With binary-encounter-Bethe (BEB) theory on Hartree-Fock orbitals with an ωB97M-V threshold, we obtain for gaseous SnCl2(SMe2) (name: dichloro(dimethyl sulfide)tin) (remark: not checked against measurements) an electron-impact TICS at 10 eV of 0.285 Å², an electron-impact TICS at 12 eV of 0.999 Å², an electron-impact TICS at 15 eV of 3.53 Å², an electron-impact TICS at 20 eV of 8.10 Å², an electron-impact TICS at 30 eV of 14.2 Å² and an electron-impact TICS at 50 eV of 18.8 Å². Calculations on gaseous Rh(OAc)3 (name: tris(acetato)rhodium) with binary-encounter-Bethe (BEB) theory on Hartree-Fock orbitals with an ωB97M-V threshold (remark: not checked against measurements; its ionization threshold is unsure; Hartree-Fock's electronic state may differ from DFT's) yield an electron-impact TICS at 10 eV of 0.0756 Å², an electron-impact TICS at 12 eV of 0.265 Å², an electron-impact TICS at 15 eV of 1.24 Å², an electron-impact TICS at 20 eV of 5.26 Å², an electron-impact TICS at 30 eV of 13.1 Å² and an electron-impact TICS at 50 eV of 20.9 Å². With binary-encounter-Bethe (BEB) theory on Hartree-Fock orbitals with an ωB97M-V threshold, we obtain for gaseous MoCl4(OtBu) (name: (tert-butoxo)tetrachloromolybdenum) (remark: not checked against measurements; its ionization threshold is unsure; Hartree-Fock's electronic state may differ from DFT's) an electron-impact TICS at 10 eV of 0.105 Å², an electron-impact TICS at 12 eV of 0.361 Å², an electron-impact TICS at 15 eV of 2.51 Å², an electron-impact TICS at 20 eV of 8.47 Å², an electron-impact TICS at 30 eV of 17.3 Å² and an electron-impact TICS at 50 eV of 24.9 Å². With binary-encounter-Bethe (BEB) theory on Hartree-Fock orbitals with an ωB97M-V threshold, we obtain for gaseous ZnCl(OtBu) (name: (tert-butoxo)chlorozinc) (remark: not checked against measurements) an electron-impact TICS at 10 eV of 0.0303 Å², an electron-impact TICS at 12 eV of 0.260 Å², an electron-impact TICS at 15 eV of 1.59 Å², an electron-impact TICS at 20 eV of 5.25 Å², an electron-impact TICS at 30 eV of 10.8 Å² and an electron-impact TICS at 50 eV of 15.8 Å². With binary-encounter-Bethe (BEB) theory on Hartree-Fock orbitals with an ωB97M-V threshold, we obtain for gaseous SnMe2I2 (name: diiododimethyltin) (remark: not checked against measurements) an electron-impact TICS at 10 eV of 0.209 Å², an electron-impact TICS at 12 eV of 1.89 Å², an electron-impact TICS at 15 eV of 5.19 Å², an electron-impact TICS at 20 eV of 10.1 Å², an electron-impact TICS at 30 eV of 16.0 Å² and an electron-impact TICS at 50 eV of 19.7 Å². With binary-encounter-Bethe (BEB) theory on Hartree-Fock orbitals with an ωB97M-V threshold, we obtain for gaseous SnH3(SiMe3) (name: trihydrido(trimethylsilyl)tin) (remark: not checked against measurements) an electron-impact TICS at 10 eV of 0.204 Å², an electron-impact TICS at 12 eV of 0.764 Å², an electron-impact TICS at 15 eV of 2.71 Å², an electron-impact TICS at 20 eV of 6.96 Å², an electron-impact TICS at 30 eV of 12.7 Å² and an electron-impact TICS at 50 eV of 16.6 Å². Calculations on gaseous RuOI (name: iodooxoruthenium) with binary-encounter-Bethe (BEB) theory on Hartree-Fock orbitals with an ωB97M-V threshold (remark: not checked against measurements; its ionization threshold is unsure; Hartree-Fock's electronic state may differ from DFT's; a ground state's spin is unsure) yield an electron-impact TICS at 10 eV of 0.197 Å², an electron-impact TICS at 12 eV of 1.20 Å², an electron-impact TICS at 15 eV of 2.88 Å², an electron-impact TICS at 20 eV of 5.41 Å², an electron-impact TICS at 30 eV of 8.54 Å² and an electron-impact TICS at 50 eV of 10.7 Å². With binary-encounter-Bethe (BEB) theory on Hartree-Fock orbitals with an ωB97M-V threshold, we obtain for gaseous AsCl2(NHtBu) (name: (tert-butylamino)dichloroarsine) (remark: not checked against measurements) an electron-impact TICS at 10 eV of 0.113 Å², an electron-impact TICS at 12 eV of 0.577 Å², an electron-impact TICS at 15 eV of 2.45 Å², an electron-impact TICS at 20 eV of 7.34 Å², an electron-impact TICS at 30 eV of 14.5 Å² and an electron-impact TICS at 50 eV of 20.5 Å². Calculations on gaseous Ni(EtCp)F (name: (ethylcyclopentadienyl)fluoronickel) with binary-encounter-Bethe (BEB) theory on Hartree-Fock orbitals with an ωB97M-V threshold (remark: not checked against measurements; its ionization threshold is unsure; Hartree-Fock's electronic state may differ from DFT's) yield an electron-impact TICS at 10 eV of 0.261 Å², an electron-impact TICS at 12 eV of 0.875 Å², an electron-impact TICS at 15 eV of 1.96 Å², an electron-impact TICS at 20 eV of 5.31 Å², an electron-impact TICS at 30 eV of 10.8 Å² and an electron-impact TICS at 50 eV of 16.1 Å². With binary-encounter-Bethe (BEB) theory on Hartree-Fock orbitals with an ωB97M-V threshold, we obtain for gaseous GeH3(tBu) (name: (tert-butyl)germane) (remark: not checked against measurements) an electron-impact TICS at 10 eV of 0.0467 Å², an electron-impact TICS at 12 eV of 0.368 Å², an electron-impact TICS at 15 eV of 1.77 Å², an electron-impact TICS at 20 eV of 5.26 Å², an electron-impact TICS at 30 eV of 10.4 Å² and an electron-impact TICS at 50 eV of 14.4 Å². With binary-encounter-Bethe (BEB) theory on Hartree-Fock orbitals with an ωB97M-V threshold, we obtain for gaseous InCl2(PH3) (name: dichloro(phosphine)indium) (remark: not checked against measurements) an electron-impact TICS at 10 eV of 0.273 Å², an electron-impact TICS at 12 eV of 0.697 Å², an electron-impact TICS at 15 eV of 2.75 Å², an electron-impact TICS at 20 eV of 6.35 Å², an electron-impact TICS at 30 eV of 10.8 Å² and an electron-impact TICS at 50 eV of 14.3 Å². Calculations on gaseous CrO(OH) (name: hydroxooxochromium) with binary-encounter-Bethe (BEB) theory on Hartree-Fock orbitals with an ωB97M-V threshold (remark: not checked against measurements; its ionization threshold is unsure; Hartree-Fock's electronic state may differ from DFT's) yield an electron-impact TICS at 10 eV of 0.0489 Å², an electron-impact TICS at 12 eV of 0.152 Å², an electron-impact TICS at 15 eV of 0.546 Å², an electron-impact TICS at 20 eV of 1.70 Å², an electron-impact TICS at 30 eV of 3.52 Å² and an electron-impact TICS at 50 eV of 5.29 Å².